formula & case & theory & remark & log₁₀ of the reaction probability per gas-surface collision at 300 °C, without blocking by the layer \\
\hline
HCOOH* → CHOH* + O* on Ru(10-15) with 2.4 Me-amd per nm² & 1.69 nm² cell, Me-amd: N,N'-dimethylacetamidinate & harmonic transition-state theory on RPBE//rev-vdW-DF2 & any barrier to entering the layer is left out & -17.3 \\
the reaction MoCp(CO)2(NO)* → MoCp(CO)(NO)* + CO* on Mo(110) precovered with 9.1 CO per nm² & 1.75 nm² cell & harmonic transition-state theory on rev-vdW-DF2 & this method missed its lab check on clean surfaces' barriers; the barrier may be too high, as the path starts above the reactants' lowest state; any barrier to entering the layer is left out; may be too fast, as any rise to the separated fragments isn't counted & 0.0 \\